Calculated properties

one S atom on free-standing monolayer h-BN, 21.8° tilt grain boundary (pentagons and heptagons, B–B bonds), the two faces of the relaxed defect are inequivalent, one labelled upper; rev-vdW-DF2 on r2SCAN+rVV10 geometries (remark: r2SCAN+rVV10 missed the one such barrier measured; bonds of the sheet break open; a lower site may be missing; the atom probably desorbs more easily than it passes; partly strain, at r2SCAN+rVV10's lattice constant); translocation barrier from the upper-side landing site: 4.67 eV; barrier to pass through the sheet from where it lands, from below: 3.65 eV
amorphous phase of In-Ga-Zn-O with 4:1:1 cation stoichiometry, O atom (bonded to 2 In and 1 Zn; 3.27 Å from the defect) at an O vacancy (charge +2; the missing O was bonded to 3 In; nearest metals In at 2.3 Å, In at 2.5 Å, In at 2.8 Å, In at 3.0 Å and In at 3.1 Å); HSE06 on r2SCAN geometries (remark: such values missed their lab check; a learned potential made the glass); ¹⁷O QCC (C_Q): 4.46 MHz
bare (111) surface of cubic bixbyite In$_{2}$O$_{3}$, Cl atom (bonded to 2 In of the surface) of reacted Cl2 (split into Cl (on O) and Cl (on In)), coverage 0.56 × 10¹⁴ cm⁻²; PBEsol ΔSCF on r2SCAN+rVV10 geometries (remark: its lab check passed, but had no case like this; other products may be lower); Cl 2p3/2 binding energy (referenced to the vacuum level of the adsorbate-free surface, calibrated to one measured line): 203.54 eV
uncovered (0001) face of cobalt, Cl atom (in Cl4W; bonded to W, and to 2 Co of the surface; Cl-W 2.43 Å, Cl-surface Co 2.49 to 2.55 Å) of reacted WCl6 (split into Cl4W (on Co) and 2 × Cl (on Co)), coverage 1.19 × 10¹⁴ cm⁻²; PBEsol ΔSCF on r2SCAN+rVV10 geometries (remark: its lab check passed, but had no case like this; other products may be lower); Cl 2p3/2 core-level binding energy relative to E$_{F}$ (calibrated against one experimental peak): 199.14 eV